Simulation summary

Formula; Space group; System; Theory; Remark; Result
RbCl2F; P4/mmm; -0.5% uniaxial strain along [100]; DFT-HSE06; -; computed band gap 4.15 eV
WAs2 (tungsten diarsenide); #12; -; DFT (LDA); -; density of states within about 0.2 eV of the Fermi level 0.396 states/eV per atom
Ca2Ga2In; #71; -; DFT-r2SCAN; -; phonon-limited resistivity at 300 K 29.0 μΩ cm
MgYCu3Ag; #160; -; DFT-PBEsol; -; "density of states within about 0.2 eV of the Fermi level 0.476 states/eV per atom; shear modulus (Hill average) 45.58 GPa; Young's modulus (Hill average) 119.0 GPa; elastic constant C11 167.4 GPa; elastic constant C12 67.25 GPa; elastic constant C13 69.96 GPa"
NaIF2; #194; -; DFT-HSE06; doubtful: two programs disagree under PBEsol; lattice constant c 12.24 Å
Mg3Sc; #194; -; DFT-PBEsol; -; volume 22.4 Å³/atom
WRu2Ge; P4/mmm; -; DFT-PBEsol; -; elastic Debye temperature 411.8 K
Au2InAlS2Se2; #5; -2% biaxial strain in the (010) plane; DFT-r2SCAN; -; volume 24.5 Å³/atom